First-principles data

LAK run on Ir2Si (space group Pnma), r2SCAN structure, axes b < a < c finished: ballistic conductance per area (across the (111) plane) = 0.431 ×10¹⁵ S/m²
DFT-PBEsol run on LaPt4In (space group F-43m), after r2SCAN structural relaxation finished: ballistic conductance per area (across the (001) plane) = 0.391 ×10¹⁵ S/m², ballistic conductance per area (across the (110) plane) = 0.397 ×10¹⁵ S/m², ballistic conductance per area (across the (111) plane) = 0.389 ×10¹⁵ S/m²
DFT-HSE06 run on K3Hg11 (space group Immm), crystal structure from r²SCAN, cell edges a, b, c in order of increasing length finished: ballistic conductance per area (across the (111) plane) = 0.275 ×10¹⁵ S/m²
LAK run on W2CoB2 (space group Immm), r2SCAN structure, axes a < b < c finished: ballistic conductance per area (across the (001) plane) = 0.552 ×10¹⁵ S/m², ballistic conductance per area (across the (100) plane) = 0.729 ×10¹⁵ S/m², ballistic conductance per area (across the (010) plane) = 0.858 ×10¹⁵ S/m², ballistic conductance per area (across the (110) plane) = 0.760 ×10¹⁵ S/m², ballistic conductance per area (across the (101) plane) = 0.703 ×10¹⁵ S/m², ballistic conductance per area (across the (011) plane) = 0.783 ×10¹⁵ S/m²
DFT-r2SCAN run on L21 Ni2VGa, after r2SCAN structural relaxation (remark: the lattice has imaginary phonons at 295 K in one or more functionals) finished: ballistic conductance per area (across the (001) plane) = 0.652 ×10¹⁵ S/m², ballistic conductance per area (across the (110) plane) = 0.669 ×10¹⁵ S/m², ballistic conductance per area (across the (111) plane) = 0.692 ×10¹⁵ S/m²
DFT-PBEsol run on V3B4 (space group Immm), crystal structure from r²SCAN, cell edges a, b, c in order of increasing length finished: ballistic conductance per area (across the (001) plane) = 0.749 ×10¹⁵ S/m², ballistic conductance per area (across the (100) plane) = 0.919 ×10¹⁵ S/m², ballistic conductance per area (across the (010) plane) = 0.807 ×10¹⁵ S/m², ballistic conductance per area (across the (110) plane) = 0.824 ×10¹⁵ S/m², ballistic conductance per area (across the (101) plane) = 0.912 ×10¹⁵ S/m², ballistic conductance per area (across the (011) plane) = 0.805 ×10¹⁵ S/m²
DFT-PBEsol run on B32 sodium thallide, after r2SCAN structural relaxation (remark: the lattice has imaginary phonons at 295 K in one or more functionals) finished: ballistic conductance per area (across the (001) plane) = 0.334 ×10¹⁵ S/m², ballistic conductance per area (across the (110) plane) = 0.329 ×10¹⁵ S/m², ballistic conductance per area (across the (111) plane) = 0.331 ×10¹⁵ S/m²
LAK run on orthorhombic ScRuSi, relaxed using the r2SCAN functional, b the shortest axis and c the longest finished: ballistic conductance per area (across the (111) plane) = 0.600 ×10¹⁵ S/m²
LAK run on Li2PtIn (space group F-43m) (remark: not checked against measurements) finished: ballistic conductance per area (across the (001) plane) = 0.820 ×10¹⁵ S/m², ballistic conductance per area (across the (110) plane) = 0.781 ×10¹⁵ S/m², ballistic conductance per area (across the (111) plane) = 0.786 ×10¹⁵ S/m², ballistic conductance per area (mean over all planes) = 0.795 ×10¹⁵ S/m²
LAK run on Sc2Pt (space group Pnma), relaxed using the r2SCAN functional, b the shortest axis and c the longest finished: ballistic conductance per area (across the (111) plane) = 0.347 ×10¹⁵ S/m²
DFT-PBEsol run on LaNi (space group Cmcm), r2SCAN structure, axes a < c < b finished: ballistic conductance per area (across the (111) plane) = 0.692 ×10¹⁵ S/m²
DFT-PBEsol run on orthorhombic platinum dibismuthide, crystal structure from r²SCAN, cell edges a, b, c in order of increasing length (remark: without dispersion, so weakly bound layers or chains may lie too far apart) finished: ballistic conductance per area (across the (001) plane) = 0.209 ×10¹⁵ S/m², ballistic conductance per area (across the (100) plane) = 0.199 ×10¹⁵ S/m², ballistic conductance per area (across the (010) plane) = 0.205 ×10¹⁵ S/m², ballistic conductance per area (across the (110) plane) = 0.195 ×10¹⁵ S/m², ballistic conductance per area (across the (101) plane) = 0.203 ×10¹⁵ S/m², ballistic conductance per area (across the (011) plane) = 0.210 ×10¹⁵ S/m²
DFT-HSE06 run on Zr5GaSn3 (space group P63/mcm), r2SCAN structure finished: ballistic conductance per area (across the (0001) plane) = 0.456 ×10¹⁵ S/m², ballistic conductance per area (across the (10-10) plane) = 0.239 ×10¹⁵ S/m², ballistic conductance per area (across the (11-20) plane) = 0.242 ×10¹⁵ S/m², ballistic conductance per area (across the (10-11) plane) = 0.403 ×10¹⁵ S/m²
r2SCAN+SOC run on Li3Pb (space group Fm-3m), after r2SCAN structural relaxation finished: ballistic conductance per area (across the (001) plane) = 0.452 ×10¹⁵ S/m², ballistic conductance per area (across the (110) plane) = 0.474 ×10¹⁵ S/m², ballistic conductance per area (across the (111) plane) = 0.492 ×10¹⁵ S/m²
DFT-PBEsol run on K3Au5Tl (space group Imma), r2SCAN cell and atomic positions, with b > c > a finished: ballistic conductance per area (across the (001) plane) = 0.174 ×10¹⁵ S/m², ballistic conductance per area (across the (100) plane) = 0.223 ×10¹⁵ S/m², ballistic conductance per area (across the (010) plane) = 0.158 ×10¹⁵ S/m², ballistic conductance per area (across the (110) plane) = 0.221 ×10¹⁵ S/m², ballistic conductance per area (across the (101) plane) = 0.208 ×10¹⁵ S/m², ballistic conductance per area (across the (011) plane) = 0.169 ×10¹⁵ S/m²
DFT-r2SCAN run on LiMgPdSn (space group F-43m), r2SCAN structure finished: ballistic conductance per area (across the (001) plane) = 0.613 ×10¹⁵ S/m², ballistic conductance per area (across the (110) plane) = 0.614 ×10¹⁵ S/m², ballistic conductance per area (across the (111) plane) = 0.642 ×10¹⁵ S/m²
DFT-HSE06 run on LaCu4P3 (space group P4/nmm), after r2SCAN structural relaxation finished: ballistic conductance per area (across the (001) plane) = 0.147 ×10¹⁵ S/m², ballistic conductance per area (across the (100) plane) = 0.190 ×10¹⁵ S/m², ballistic conductance per area (across the (110) plane) = 0.201 ×10¹⁵ S/m², ballistic conductance per area (across the (101) plane) = 0.199 ×10¹⁵ S/m², ballistic conductance per area (across the (111) plane) = 0.206 ×10¹⁵ S/m²
LAK run on Ru2Si (space group Pnma), relaxed using the r2SCAN functional, b the shortest axis and c the longest finished: ballistic conductance per area (across the (111) plane) = 0.638 ×10¹⁵ S/m²
LAK run on Y4C5 (space group Pbam), r2SCAN cell and atomic positions, with b > a > c finished: ballistic conductance per area (across the (111) plane) = 0.392 ×10¹⁵ S/m²
RPBE run on YRh5 (space group P6/mmm) (remark: not checked against measurements; the lattice has imaginary phonons at 295 K in one or more functionals) finished: ballistic conductance per area (across the (0001) plane) = 1.12 ×10¹⁵ S/m², ballistic conductance per area (across the (10-10) plane) = 0.855 ×10¹⁵ S/m², ballistic conductance per area (across the (11-20) plane) = 0.889 ×10¹⁵ S/m², ballistic conductance per area (across the (10-11) plane) = 1.09 ×10¹⁵ S/m², ballistic conductance per area (mean over all planes) = 1.01 ×10¹⁵ S/m²
DFT-HSE06 run on Rh5B4 (space group P63/mmc), after r2SCAN structural relaxation finished: ballistic conductance per area (across the (0001) plane) = 0.474 ×10¹⁵ S/m², ballistic conductance per area (across the (10-10) plane) = 0.452 ×10¹⁵ S/m², ballistic conductance per area (across the (11-20) plane) = 0.460 ×10¹⁵ S/m², ballistic conductance per area (across the (10-11) plane) = 0.454 ×10¹⁵ S/m²
DFT-PBEsol run on Y3GaC (space group Pm-3m), after r2SCAN structural relaxation (remark: its Fermi surface is small, so slight doping could change this greatly) finished: ballistic conductance per area (across the (001) plane) = 0.0313 ×10¹⁵ S/m², ballistic conductance per area (across the (110) plane) = 0.0293 ×10¹⁵ S/m², ballistic conductance per area (across the (111) plane) = 0.0292 ×10¹⁵ S/m²
DFT-HSE06 run on Chevrel phase InMo6Se8 (space group R-3), r2SCAN structure finished: ballistic conductance per area (across the (0001) plane) = 0.180 ×10¹⁵ S/m², ballistic conductance per area (across the (10-10) plane) = 0.167 ×10¹⁵ S/m², ballistic conductance per area (across the (11-20) plane) = 0.168 ×10¹⁵ S/m², ballistic conductance per area (across the (10-11) plane) = 0.173 ×10¹⁵ S/m²
DFT-r2SCAN run on ScIrGe (space group Pnma), r2SCAN structure, axes b < a < c finished: ballistic conductance per area (across the (111) plane) = 0.166 ×10¹⁵ S/m²